First-principles data

| compound | theory | remark | result |
|---|---|---|---|
| amorphous Ge22As19S59 | r²SCAN+D3 | a learned potential made the glass | calculated bandgap energy with band tails omitted 2.14 eV |
| a-As0.05P0.1Te0.5S0.35 | r²SCAN+rVV10 | a learned potential made the glass | mass per unit volume 4.366 g/cm3; Young modulus 17.5 GPa; CN_avg 2.27; average distance between bonded atoms 2.488 Å; formation energy E_f 0.0202 eV atom⁻¹ |
| a-Ge0.47Te0.17S0.36 | r²SCAN with HSE06's shift | a learned potential made the glass; this method failed a lab check: Tauc gap, between like materials | calculated optical band gap (Tauc) 0.841 eV |
| a-Ge0.3Te0.39Se0.05S0.26 | r²SCAN with HSE06's shift | a learned potential made the glass; this method failed a lab check: Tauc gap, between like materials | calculated optical band gap (Tauc) 0.650 eV |